Simulation summary

compound, symmetry, functional, remark, magnetic moment [μB per atom]
Y11Sb5O28, "Pm, #6", r2SCAN, -, 0.00
Nb7C2, "Pmn21, #31", r2SCAN, -, 0.00
Ag3NiNbO5, C2/m, r²SCAN+U, the magnetic order is undecided, 0.00
Mn3Cu, "P4/nmm, #129", r2SCAN, -, 0.00
Cd3NiCr8S16, Cmc21, r2SCAN, -, 0.79
copper(II) hexafluorotitanate, "P-1, #2", r²SCAN+U, -, 0.00
AuIrO4, "C2/m, #12", r2SCAN, the magnetic order is undecided, 0.06
La2MnIrN4, "P4/mmm, #123", r2SCAN, -, 0.00
Ca3Sn3O4, "P-3m1, #164", r2SCAN, -, 0.00
TaRh3Ge, Cmmm, r2SCAN, -, 0.00
BaSr5As3, C2/c, r2SCAN, -, 0.00
Na2NbSbO6, R3, r2SCAN, -, 0.00
TaV2In, P63/mmc, r2SCAN, -, 0.00
CaBe2As2, "P-3m1, #164", r2SCAN, -, 0.00
YNbF6, "Pm, #6", r2SCAN, -, 0.00
Te2S3, "P3221, #154", r²SCAN+rVV10, -, 0.00
Co3RhSi2, "R-3m, #166", r2SCAN, the magnetic order is undecided, 0.60
Mn4Fe5, "I4/mmm, #139", r2SCAN, -, 0.00
Zn4PF5, "P-4m2, #115", r²SCAN+rVV10, -, 0.00
Hf6FeSb2, P-62m, r2SCAN, -, 0.00
OsReCN3, "P21, #4", r2SCAN, -, 0.00
TaPd2Se4, "Pmc21, #26", r²SCAN+rVV10, -, 0.00
bismuth zinc titanate, "R3, #146", r²SCAN+D4, -, 0.00
MnVSe3F, Cm, r²SCAN+rVV10, the magnetic order is undecided, 0.83
Zr2WRe3, "P63/mmc, #194", PBEsol, -, 0.00
LaCu2InO5, "P-1, #2", r2SCAN, -, 0.04
B26P3, "P-1, #2", r2SCAN, -, 0.00
Cu3MnO4, P-43m, r²SCAN+U, -, 0.25
BaMn3S4, "Pnma, #62", r2SCAN, -, 0.00
caesium hexafluoronickelate(IV), "Fm-3m, #225", HSE06, -, 0.00
Li3Fe2SbO6, "Cm, #8", r²SCAN+U, -, 0.00
RuOs2O6, "Pbcn, #60", r2SCAN, -, 0.00